{"compound": "monoclinic AgCd₂GaSe₂S₂", "space_group": "Cm", "method": "r2SCAN", "Fröhlich effective mass for holes [m0]": 0.60, "me* (Fröhlich model) [m0]": 0.14}
{"compound": "tetragonal CuGa₂AsTe₂", "space_group": "I-4m2", "system": "hole carriers", "method": "HSE06 + spin-orbit coupling", "S (600 K, doping 1e+18 cm⁻³) [uV/K]": 510, "S (600 K, doping 1e+19 cm⁻³) [uV/K]": 321, "S (600 K, doping 1e+20 cm⁻³) [uV/K]": 162, "S (600 K, doping 1e+21 cm⁻³) [uV/K]": 66}
{"compound": "monoclinic AgP₃O₈", "space_group": "C2/m", "system": "electrons as charge carriers", "method": "HSE06 + spin-orbit coupling", "S (300 K, doping 1e+18 cm⁻³) [uV/K]": -418, "S (300 K, doping 1e+19 cm⁻³) [uV/K]": -226, "S (300 K, doping 1e+20 cm⁻³) [uV/K]": -75}
{"compound": "orthorhombic lanthanum selenite", "space_group": "Pnma", "method": "r2SCAN", "E_f [eV per atom]": -2.0, "expt.": "formation enthalpy -2852.2 kJ/mol (298 K)"}
{"compound": "orthorhombic GeB₃", "space_group": "Imma", "system": "electrons as charge carriers", "method": "r²SCAN + spin-orbit coupling", "S (900 K, doping 1e+18 cm⁻³) [uV/K]": -663, "S (900 K, doping 1e+19 cm⁻³) [uV/K]": -465, "S (900 K, doping 1e+20 cm⁻³) [uV/K]": -268, "S (900 K, doping 1e+21 cm⁻³) [uV/K]": -89}
{"compound": "tetragonal ordered BeSn₀.₅Si₀.₅As₂", "space_group": "I-4", "method": "r2SCAN", "mean Be on-site force constant [N/m]": 121, "mean Sn on-site force constant [N/m]": 193, "mean Si on-site force constant [N/m]": 208, "mean As on-site force constant [N/m]": 178}
{"compound": "cubic ordered In₀.₂₅Al₀.₇₅Sb", "space_group": "P-43m", "method": "r²SCAN+rVV10", "average linear CTE at 1000 K [×10⁻⁶ K⁻¹]": 5.4, "average linear CTE at 1300 K [×10⁻⁶ K⁻¹]": 5.5}
{"compound": "monoclinic Sr₆Se₅S", "space_group": "C2/m", "system": "hole carriers", "method": "r²SCAN + spin-orbit coupling", "S (300 K, doping 1e+18 cm⁻³) [uV/K]": 511, "S (300 K, doping 1e+19 cm⁻³) [uV/K]": 315, "S (300 K, doping 1e+20 cm⁻³) [uV/K]": 138, "S (300 K, doping 1e+21 cm⁻³) [uV/K]": 42}
{"compound": "hexagonal Zr₃Cu₄Si₂", "space_group": "P-62m", "method": "r2SCAN", "slope of ω(P) for the highest-energy phonon [cm-1/GPa]": 3.9, "Gruneisen parameter of the highest phonon mode": 1.55, "minimum phonon Gruneisen parameter with a low-frequency cutoff of 50 cm-1": 1.48, "volumetric elastic modulus [GPa]": 150}
{"compound": "antiperovskite Sm₃TlC", "system": "hole carriers", "method": "r²SCAN + spin-orbit coupling", "remark": "The undoped crystal's own electrons and holes change the coefficient by 10 μV/K or more up to 10²⁰ per cm³ at 300 K, up to 10²¹ at 600 K and up to 10²¹ at 900 K, and the second set's often at heavier doping and lower temperature too. Those values hang on the overlap, and on giving electrons and holes the same relaxation time. r2SCAN can close a real gap. In the DFT code and without spin-orbit coupling, HSE06 gives these bands no gap", "S (900 K, doping 1e+18 cm⁻³) [uV/K]": 10, "S (900 K, doping 1e+19 cm⁻³) [uV/K]": 10, "S (900 K, doping 1e+20 cm⁻³) [uV/K]": 18, "S (900 K, doping 1e+21 cm⁻³) [uV/K]": 73}
{"compound": "ZnVO(PO4)", "space_group": "C2/c", "method": "r²SCAN+U and HSE06", "ε∞": 3.39, "optical refractive index": 1.84, "n_max − n_min": 0.180, "below-bandgap Fresnel reflectance": 0.088, "optical polarizability [Å³ per formula unit]": 9.73, "highest polar longitudinal optical phonon frequency [cm^-1]": 1150}
{"compound": "orthorhombic Cu₃GeO₄", "space_group": "Pmn2₁", "method": "r2SCAN", "remark": "without LO-TO splitting", "top zone-centre optical mode [cm^-1]": 762}